DFT results

weberite-type Ag2ZnFeF7(010), top layer half a layer of F, then half a layer of AgZn, half a layer of F and 2 F, from the bulk band edges by r2SCAN+U → ionization potential (IP) 6.31 eV
SrBi2SnS6(10-11) (space group R3, #146), top layer half a layer of S, then Bi, S and S, from the bulk band edges by HSE06 → ionization potential (IP) 5.99 eV
Bi6TeO12(11-20) (space group R-3, #148), top layer Bi, then O and O, from the bulk band edges by HSE06 → ionization potential (IP) 5.58 eV
Sr3Al2P4 (space group C2/c), (001) surface, ending in half a plane of Sr over AlP, from the bulk band edges by HSE06 → ionization potential (IP) 3.89 eV
c-silicon(111), top layer Si, then Si, from the bulk band edges by HSE06 → ionization potential (IP) 5.23 eV [measured: ionisation energy 5.33 eV (single crystal, (111) face, 298 K, clean cleaved 2x1 surface)]
sodium iron double molybdate(100) (space group C2/c, #15), top layer O, then MoO and O, from the bulk band edges by HSE06 → ionization potential (IP) 10.50 eV
SnP2N4(010) (space group Cmm2, #35), top layer half a layer of SnN2, then 2 P, from the bulk band edges by r2SCAN → ionization potential (IP) 5.98 eV
CuCrSe2 (space group R3m), (10-14) surface, ending in half a plane of Cu over Se, from the bulk band edges by r2SCAN → ionization potential (IP) 5.20 eV
α-SnS (space group Pnma), (101) surface, ending in Sn over Sn and S, from the bulk band edges by r2SCAN+rVV10 → ionization potential (IP) 4.76 eV [measured: SnS (Pnma): ionisation energy 4.71 eV (single crystal, 300 K, XPS)]
HgCd2Te2Se (space group Cmc21), (100) surface, ending in HgSe over Cd, from the bulk band edges by r2SCAN+rVV10 → ionization potential (IP) 5.50 eV
BaSn2S5(010) (space group Pccn, #56), top layer BaS, then S, from the bulk band edges by r2SCAN+rVV10 → ionization potential (IP) 4.87 eV
kukharenkoite-(La) (Ba2La(CO3)3F), (001) surface, top layer BaF, then 2 O, from the bulk band edges by r2SCAN → ionization potential (IP) 4.78 eV
La3CuSnSe7(10-10) (space group P6_3, #173), top layer Se, then Se and La, from the bulk band edges by r2SCAN+rVV10 → ionization potential (IP) 5.55 eV
Sr2Mn3(HPO4)2(PO4)2(100) (space group P2_1/c, #14), top layer O, then Sr, from the bulk band edges by r2SCAN+U → ionization potential (IP) 5.51 eV
PbVO3Cl(101) (space group Pnma, #62), top layer Cl, then Pb, Cl, O and Pb, from the bulk band edges by r2SCAN+rVV10 → ionization potential (IP) 7.64 eV
CoMoTeO6(013) (space group P2_12_12, #18), top layer half a layer of O, then half a layer of Te, O (out of CoO2), half a layer of O, Mo, O, O, half a layer of O, CoO (out of CoO2), half a layer of Te, CoO2, half a layer of O and Mo, from the bulk band edges by HSE06 → ionization potential (IP) 6.96 eV
ZnBe3O4 (space group I-42m), (110) surface, ending in ZnBeO2 over O, from the bulk band edges by HSE06 → ionization potential (IP) 6.93 eV
KNa2P3O9 (space group P-1), (001) surface, ending in O over 2 O, from the bulk band edges by HSE06 → ionization potential (IP) 7.86 eV
HfSiO4 (space group I41/amd), (100) surface, ending in O over HfSiO2, from the bulk band edges by HSE06 → ionization potential (IP) 9.10 eV
Rb2HgO2 (space group I4/mmm), (001) surface, ending in Rb over O, from the bulk band edges by r2SCAN → ionization potential (IP) 2.97 eV
LuBiO4 (space group C2/c), (110) surface, ending in O over Bi, from the bulk band edges by HSE06 → ionization potential (IP) 7.32 eV
Cu2HgSiTeS3(110) (space group Cm, #8), top layer half a layer of Hg, then S, from the bulk band edges by r2SCAN → ionization potential (IP) 5.04 eV
C14H12CdN8S2(010) (space group P-1, #2), top layer H, then H and C, from the bulk band edges by HSE06 → ionization potential (IP) 6.40 eV
rhombohedral AgBiSe2 (space group R-3m), (10-14) surface, ending in AgBiSe2 over AgBiSe2, from the bulk band edges by r2SCAN → ionization potential (IP) 4.53 eV
BaAu2GeS4(010) (space group C222_1, #20), top layer Ba, then 2 S, from the bulk band edges by HSE06 → ionization potential (IP) 3.61 eV
C8H2Mn2O6(11-20) (space group R-3, #148), top layer MnO, then O, from the bulk band edges by HSE06 → ionization potential (IP) 5.37 eV
ordered CuGaTe0.5Se1.5(001) (space group C2, #5), top layer Se, then Ga, from the bulk band edges by r2SCAN → ionization potential (IP) 5.15 eV
CaCN2 (space group Pnma), (100) surface, ending in N over Ca, from the bulk band edges by r2SCAN → ionization potential (IP) 5.24 eV
orthorhombic barium digermanide(001), top layer Ba, then 2 Ge, from the bulk band edges by HSE06 → ionization potential (IP) 3.07 eV
Be(H2PO2)2 (space group P41212), (104) surface, ending in H over H4O, from the bulk band edges by r2SCAN+rVV10 → ionization potential (IP) 7.19 eV
C6H3Li2N3O7(10-1) (space group P2_1, #4), top layer H (out of LiH), then H (out of NH), CO (out of LiCO2N), CH, half a layer of O, LiON (out of LiCO2N), C, O, N (out of NH), CON, Li (out of LiH) and O, from the bulk band edges by r2SCAN+rVV10 → ionization potential (IP) 6.60 eV
ordered Mg0.5Cd0.5Te(010) (space group Amm2, #38), top layer half a layer of CdTe, then MgTe, from the bulk band edges by r2SCAN+rVV10 → ionization potential (IP) 5.16 eV